Computed values

initially bare Cu(111), after adsorbing 27.3 F per nm², removal of one surface atom as Cu(g), 0.66 nm² cell; r²SCAN+rVV10 (remark: not checked against measurements; a rebuilt layer, which a real surface needn't reach; an upper bound); E_removal (easiest site found, any ligands from the surface): 4.19 eV
initially bare Si0.5Ge0.5(100), with buckled dimers (p(2×2)), after adsorbing 0.8 HF per nm², removal of one surface atom as SiF(g), 1.23 nm² cell; RPBE//r²SCAN+rVV10 (remark: not checked against measurements; an upper bound; one random arrangement of the alloy); E_removal (easiest site found, any ligands from the surface): 4.56 eV
hydroxylated monoclinic HfO₂(-111) surface bearing 2.3 terminal OH/nm² and 2.3 bridging OH/nm², after 4.6 OH/nm² were substituted by Cl, removal of one surface atom as HfCl4(g), 1.31 nm² cell; rev-vdW-DF2//r²SCAN+rVV10 (remark: not checked against measurements; an upper bound); E_removal (easiest site found, any ligands from the surface): 6.91 eV
Si(111), with one H on each top Si atom, after adsorbing 5.2 HF per nm², removal of one surface atom as SiF3(g), 1.15 nm² cell; r²SCAN+rVV10 (remark: not checked against measurements; a rebuilt layer, which a real surface needn't reach; an upper bound); E_removal (easiest site found, any ligands from the surface): 3.45 eV
initially bare amorphous InGaZnO4, after adsorbing 7.7 HBr per nm², removal of one surface atom as ZnBr2(g), 1.16 nm² cell; RPBE//r²SCAN+rVV10 (remark: not checked against measurements; a rebuilt layer, which a real surface needn't reach; an upper bound; one patch of a glass that a learned potential made); E_removal (easiest site found, any ligands from the surface): 0.63 eV
N-covered Ni(100) at a coverage of 1.0 N atoms/nm², starting from the clean surface, removal of one surface atom as Ni(g), 0.96 nm² cell; rev-vdW-DF2//r²SCAN+rVV10 (remark: not checked against measurements; an upper bound; its electronic state is in doubt); E_removal (easiest site found, any ligands from the surface): 5.68 eV
rearranged configuration of a-Al₂O₃ with surface OH after HCl adsorption at 5.4 molecules/nm², removal of one surface atom as H2O(g), 1.11 nm² cell; rev-vdW-DF2//r²SCAN+rVV10 (remark: not checked against measurements; a rebuilt layer, which a real surface needn't reach; an upper bound; one patch of a glass that a learned potential made); E_removal (easiest site found, any ligands from the surface): 0.94 eV
fluorinated (111) face of MgO with 13.1 bridging fluorine atoms per square nanometer, after exchange of 3.3 oxygen atoms per square nanometer for 2 F each, removal of one surface atom as MgF2(g), 0.92 nm² cell; RPBE//r²SCAN+rVV10 (remark: not checked against measurements; a rebuilt layer, which a real surface needn't reach; an upper bound); E_removal (easiest site found, any ligands from the surface): 3.30 eV
initially bare Al(111), after adsorbing 10.9 H per nm², removal of one surface atom as AlH3(g), 0.83 nm² cell; r²SCAN+rVV10 (remark: not checked against measurements; a rebuilt layer, which a real surface needn't reach; an upper bound); E_removal (easiest site found, any ligands from the surface): 1.69 eV
Mo(110), with half a layer of O in threefold hollows (2×1), after adsorbing 7.2 Cl per nm², removal of one surface atom as MoO2Cl2(g), 1.12 nm² cell; RPBE//r²SCAN+rVV10 (remark: not checked against measurements; a rebuilt layer, which a real surface needn't reach; an upper bound); E_removal (easiest site found, any ligands from the surface): -0.42 eV